Crystal, Space group, Case, Theory, Result
Si-I, -, "Osᵢ defect, charge 0, spin 1, about Td symmetry, nucleus: Si with 4 Si at 2.35 to 2.36 Å, 4.51 Å from the atom with the most spin, mean of 12 alike", hybrid DFT (HSE06), net spin on the atom (in its Voronoi cell) 0.015 electrons; net s spin on the atom (in its PAW sphere) 0.003 electrons; net p spin on the atom (in its PAW sphere) 0.005 electrons
4H-SiC, P63mc, "O on C's site next to P on Si's site, 4H polytype, charge +2, spin 1/2, on the hexagonal site of C and the quasi-cubic site of Si, about Cs symmetry, nucleus: Si with 4 C at 1.86 to 1.91 Å, 2.9 Å from the atom with the most spin, mean of 2 alike", PBEsol on HSE06 geometries, net spin on the atom (in its Voronoi cell) 0.029 electrons